r²SCAN gives the Ba5InZn5(10-10) surface (space group P-6m2) an E_surf of 0.5 J m⁻².

the study of a defect (r2SCAN, against HSE06's band edges) gives interstitial Ag in Sn3GeO8 (space group Immm) an E_form (mid-gap Fermi level, growth conditions favoring the defect) of 3.62 eV and a midgap interstitial formation energy E_form relative to the elemental phase of 3.62 eV.